Calculated properties

[rMS-RPBEl] Mg3Y2Mn [#123] (remark: doubtful: it relaxed to a cell whose proportions differ from the given one's by over 8%): heat of formation = 0.01 eV/atom